{"formula": "tetragonal zircon BiVO4", "sg": "I41/amd", "case": "Ir substituting for Bi, 1 in 6", "xc": "r²SCAN", "lattice parameter c [Å]": 6.391, "mean distance between the dopant and its 8 nearest neighbours [Å]": 2.298, "ΔV/V (per-atom volumes) [%]": -2.192}